{"compound": "gaseous SeBr⁺", "system": "triplet, cation of: selenium monobromide", "method": "ωB97X-D3(BJ)", "zero-point energy correction [eV]": 0.025, "harmonic frequency ωe [cm^-1]": 409}